First-principles data

Calculations on a (110)-oriented surface of cubic Cs2NaTiF6 [Fm-3m, no. 225] (6.2 Å thick) with DFT-PBEsol yield a magnetic moment of 0.1 μ_B/atom.
When CdS (F-43m) is measured, a = 5.825 Å (zincblende, 298 K). Calculations on zinc-blende CdS with DFT-r2SCAN yield an a-axis length of 5.888 angstrom.